Calculated properties

Task: estimate the vdW-DF-C09 result for trigonal Hf6AlGaN (No. 156).
Answer: density of states within about 0.2 eV of the Fermi level 0.936 states/eV per atom

Q: What does DFT-r2SCAN give for tetragonal Ti5Pd (No. 123)?
A: The density of states within about 0.2 eV of the Fermi level is 1.153 states/eV per atom.

Task: estimate the DFT-r2SCAN result for orthorhombic Ti2AuAg (No. 51) (lattice fixed to that of Zr2AuAg).
Answer: density of states within about 0.2 eV of the Fermi level 0.684 states/eV per atom

Task: estimate the rev-vdW-DF2+SOC result for tetragonal U2Ir2In (No. 127).
Answer: density of states within about 0.2 eV of the Fermi level 2.087 states/eV per atom, largest spin moment on one atom 0.457 μB and largest orbital moment on one atom, in size 0.818 μB

Task: estimate the DFT-r2SCAN result for HfSnS2Se2 (C2/m).
Answer: density of states within about 0.2 eV of the Fermi level 0.106 states/eV per atom

Task: estimate the DFT (LDA) result for tetragonal YRu2GeP (No. 107).
Answer: density of states within about 0.2 eV of the Fermi level 0.349 states/eV per atom

Q: What does LAK give for Zr2NiSbP (P63/mmc) (on the lattice of Zr2NiAsP) (remark: doubtful)?
A: The density of states within about 0.2 eV of the Fermi level is 0.334 states/eV per atom.

Q: What does LDA (VWN) give for Cr3Si-type V3Ni (lattice fixed to that of V3Ir)?
A: The density of states within about 0.2 eV of the Fermi level is 1.586 states/eV per atom.

Task: estimate the HSE12s result for Mg2Sc6O (Fm-3m) (-3% biaxial strain in the (110) plane).
Answer: density of states within about 0.2 eV of the Fermi level 0.738 states/eV per atom, energy relative to the unstrained cell 19.18 meV/atom and mean in-plane stress, positive in tension -5.109 GPa

Q: What does BEEF-vdW give for tetragonal Pb2Pt2SSe3 (No. 99)?
A: The density of states within about 0.2 eV of the Fermi level is 0.437 states/eV per atom.

Task: estimate the DFT-HSE06 result for rhombohedral Co4Al3Si (No. 146) (+5.4% [1-100]/[0001] shear strain).
Answer: density of states within about 0.2 eV of the Fermi level 0.421 states/eV per atom, energy relative to the unstrained cell 11.44 meV/atom and shear stress 6.106 GPa

Task: estimate the DFT (LDA) result for InGa2BSb4 (R3m) (at 1 GPa).
Answer: density of states within about 0.2 eV of the Fermi level 0.069 states/eV per atom